BaSrW$_2$O$_8$ (space group I$\bar{4}$) by PBEsol (remark: doubtful) => electron effective mass 1.94 m_e
RbKC$_2$ (space group P$\bar{1}$) by PBEsol => electron effective mass 1.64 m_e
V2MoO8 (space group Cmm2) by PBEsol => electron effective mass 0.88 m_e
Mg$_2$CdZnS$_4$ (space group P3m1) by r²SCAN => electron effective mass 0.24 m_e